Simulation summary

Task: estimate the r²SCAN ΔSCF on r²SCAN+rVV10 geometries result for a surface Ru atom (bonded to H, 6 Al and 4 Ru; 0.1 Å above the adsorbate-free surface's top heavy atom) beside reacted AlHMe2 (split into C2H6Al (on Ru) and H (on Ru)) on RuAl(110) (clean surface) (θ = 1.00 nm⁻²) (remark: its lab check passed, but had no case like this; its calibration, in a metal, may not carry over; other products may be lower).
Answer: Ru 3d5/2 BE (vs. E_F, one-point calibration to experiment) 278.60 eV

Q: What does r²SCAN ΔSCF on r²SCAN+rVV10 geometries give for a surface Ru atom (bonded to 9 Ru, and to O of the adsorbate; level with the adsorbate-free surface's top heavy atom) beside intact adsorbed tBuCOOH on Ru(0001) (clean surface) (θ = 0.99 nm⁻²) (remark: its lab check passed, but had no case like this)?
A: The Ru 3d5/2 BE (vs. E_F, one-point calibration to experiment) is 279.87 eV, the Ru 3d5/2 core-level shift with respect to the substrate line is -0.12 eV, the Ru 3d5/2 core-level shift excluding final-state screening, relative to the same line of the substrate is -0.07 eV and the Ru 3d5/2 core-level shift from the substrate line (final-state part only) is -0.05 eV.

Q: What does PBEsol ΔSCF on r²SCAN+rVV10 geometries give for a Ru atom (bonded to 7 C) of intact adsorbed tricarbonyl(1,3-cyclohexadiene)ruthenium on Cu(111) (clean surface) (θ = 1.14 nm⁻²) (remark: its lab check passed, but had no case like this; its calibration, in a metal, may not carry over; at best metastable, as a reacted form is lower; less sure for a transition metal in a compound)?
A: The Ru 3d5/2 BE (vs. E_F, one-point calibration to experiment) is 280.92 eV.

Q: What does r²SCAN ΔSCF on r²SCAN+rVV10 geometries give for a Ru atom (bonded to 4 O, and to 2 O of the surface) of intact adsorbed RuO4 on bare a-InGaZnO4 (θ = 0.86 nm⁻²) (remark: its lab check passed, but had no case like this; one small patch, and a learned potential made the glass; its calibration, in a metal, may not carry over; less sure, as electrons probably drifted into a level that the hole pulls down; functionals disagree widely; less sure for a transition metal in a compound)?
A: The Ru 3d5/2 core ionization energy (relative to the vacuum level of the surface with no adsorbate, calibrated using one experimental peak) is 292.99 eV.

Task: estimate the r²SCAN ΔSCF on r²SCAN+rVV10 geometries result for a Ru atom (bonded to 8 C) of gaseous dicarbonyl(cyclopentadienyl)(ethyl)ruthenium (RuCpEt(CO)2) (single molecule in vacuum) (remark: its lab check passed, but lacked some of these elements; its calibration, in a metal, may not carry over; less sure for a transition metal in a compound).
Answer: Ru 3d5/2 XPS binding energy on the vacuum scale with single-line experimental calibration 287.28 eV